| Crystal | Space group | System | Functional | Remark | Result |
|---|---|---|---|---|---|
| cubic calcium ruthenium trioxide | - | pressurized to 2.5 GPa | GGA-PBE | - | electronic density of states near the Fermi level (within about 0.2 eV) 0.473 states/eV per atom; degree of spin polarisation around E_F 1.43 %; largest atomic spin magnetic moment 1.177 Bohr magnetons |
| Sr2ScReO6 | #225 | biaxially strained by +0.75% in the (001) plane | optB86b-vdW | - | electronic density of states near the Fermi level (within about 0.2 eV) 0.435 states/eV per atom |
| Zn2SSe | R-3m | - | r²SCAN | - | electronic density of states near the Fermi level (within about 0.2 eV) 0.129 states/eV per atom |
| ZrWSe5 | I4mm | at 1.5 GPa | LDA | doubtful | electronic density of states near the Fermi level (within about 0.2 eV) 0.558 states/eV per atom |
| Cd3GaC | #221 | - | r²SCAN | - | electronic density of states near the Fermi level (within about 0.2 eV) 0.351 states/eV per atom; Hill-averaged shear modulus G_H 13.43 GPa; aggregate Young's modulus Y (VRH) 37.77 GPa; elastic modulus C11 84.49 GPa; elastic modulus C12 58.22 GPa; elastic modulus C44 13.63 GPa |
| TiMoSe4 | #164 | - | rev-vdW-DF2 | - | electronic density of states near the Fermi level (within about 0.2 eV) 0.389 states/eV per atom |
| ordered Hf0.25Ti0.75N | #65 | biaxially strained by +1% in the (100) plane | TPSS | - | electronic density of states near the Fermi level (within about 0.2 eV) 0.421 states/eV per atom |
| ReMoO6 | #99 | - | r²SCAN | - | electronic density of states near the Fermi level (within about 0.2 eV) 0.167 states/eV per atom |